HSE06@PBE gives a freestanding sheet of orthorhombic diantimony triselenide (2-layer slab) a calculated smallest direct gap of 1.378 eV. In the lab, bulk Sb2Se3 (orthorhombic, Pnma) shows a smallest direct gap of 1.17 eV (298 K).

HSE06@PBE gives monoclinic YInB₂N₄(010) (Cm) (film 7.2 angstroms in thickness) a calculated smallest direct gap of 2.216 eV.